{"formula": "trigonal PbBiTe3", "sg": "#162", "xc": "r2SCAN+D3(BJ)", "volume per atom [Å³ per atom]": 36.6}